r2SCAN+rVV10 run on Cr2Tl2SiTe6 (C2/m) finished: formation energy = -0.30 eV per atom
r²SCAN run on Sn2Ni9S2 (I-4m2) finished: formation energy = -0.24 eV per atom
r²SCAN run on Ti3W (Cmcm) finished: formation energy = 0.07 eV per atom
r2SCAN+U run on Li3MnSiO7C (P21/m) finished: formation energy = -2.33 eV per atom